First-principles data

PbBr3 (C2/m) was studied in r2SCAN+rVV10, where its calculated direct gap E_g,dir equals 2.227 eV.
Within evGW0@r2SCAN, wurtzite BeTe (+1.5% biaxial strain parallel to (11-20), zero out-of-plane strain) is found to have a calculated direct gap E_g,dir of 3.990 eV. When unstrained BeTe (F-43m) is measured, the smallest direct gap is 4.2 eV.
In2GaN3 (P-3m1) (+1.5% uniaxial deformation along [0001], cell otherwise fixed) was studied in DFT-r2SCAN, where its calculated direct gap E_g,dir equals 0.880 eV.
KAgTl2O2 (Cm) (constrained to the KNaTl2O2 lattice) was studied in DD-RSH-CAM, where its calculated direct gap E_g,dir equals 2.312 eV.
Within PBEsol0, ordered Hf0.2Ti0.8S2 (C2/m) (+1.6% biaxial strain parallel to (001), zero out-of-plane strain) is found to have a calculated direct gap E_g,dir of 1.682 eV.
CuInGeS4 (I-4) was studied in DFT-HSE06, where its calculated direct gap E_g,dir equals 2.411 eV.
CsRb2At3 (P-3m1) was studied in MS0, where its calculated direct gap E_g,dir equals 3.629 eV.
RbGaGe (P63/mmc) (on the lattice of KGaGe) was studied in DFT-r2SCAN, where its calculated direct gap E_g,dir equals 0.600 eV.
Within DD-PBE0, ZrGeO4 (Cmmm) is found to have a calculated direct gap E_g,dir of 3.336 eV.
Ba4N2HCl (R-3m) (constrained to the Sr4N2HCl lattice) was studied in r2SCAN+D3(BJ)-ATM, where its calculated direct gap E_g,dir equals 0.747 eV.
Within DFT-HSE06, 2H-SiC (P63mc) (+3.6% shear strain between [11-20] and [1-100]) is found to have a calculated direct gap E_g,dir of 4.972 eV. Measurements on unstrained SiC (cubic, F-43m) find a smallest direct gap of 6.0 eV (300 K).
Within rVV10, ordered GaTe0.5S0.5 (P6_3mc) ((0001) biaxial strain, ε = +0.8%) is found to have a calculated direct gap E_g,dir of 0.625 eV.